Calculated properties

Crystal	Symmetry	Theory	Average electron effective mass [m0]
PbGe(BO3)2	R-3	DFT-r2SCAN	0.62
Cs6MgBr8	Fm-3m	r²SCAN+rVV10	0.49
TlAuH2F8	P-1	r²SCAN+rVV10	0.68
HfZr2Ni4Bi4	I-42m	DFT-r2SCAN	0.37
LuMnF7	P21/m	r²SCAN+U	6.00
Rb2Li5B7O14	Ama2	DFT-r2SCAN	0.62
PbNi(SeO4)2	R-3	r²SCAN+U	0.69
Fr2ZnF6	Fm-3m	DFT-r2SCAN	21.00